Simulation summary

Rh (metallic rhodium) in Fm-3m, cleavage along a (111) plane doped with Pd at Rh sites, 4.0 Pd atoms/nm² (1 per 4 primitive surface cells), charge-neutral supercell, cleaved between atomic layers 2.19 Å apart; RPBE on rescaled r2SCAN geometries (remark: not checked against measurements; may be of another magnetic state); relaxed cleavage energy (sum over both faces): 3.37 J m-2
Ru (ruthenium metal) in P63/mmc, cleavage along a (0001) plane doped with Cr at Ru sites, 3.95 Cr atoms/nm² (1 per 4 primitive surface cells), charge-neutral supercell, cleaved between atomic layers 2.13 Å apart; r²SCAN (remark: not checked against measurements; r2SCAN probably overstates the clean faces' magnetism); relaxed cleavage energy (sum over both faces): 5.60 J m-2
Fe in Im-3m, cleavage through a sheet of interstitial H in the (100) plane, 3.22 H per nm² or 1 per 4 primitive cells of the plane, neutral cell, cut between atomic planes 1.39 Å apart; r2SCAN+rVV10 on rescaled PBEsol geometries (remark: not checked against measurements); relaxed cleavage energy (sum over both faces): 5.26 J m-2
Ir (iridium) in Fm-3m, cleavage along a (111) plane doped with V at Ir sites, 3.91 V atoms/nm² (1 per 4 primitive surface cells), charge-neutral supercell, cleaved between atomic layers 2.22 Å apart; PBEsol on rescaled r2SCAN geometries (remark: not checked against measurements; may be of another magnetic state); relaxed cleavage energy (sum over both faces): 5.67 J m-2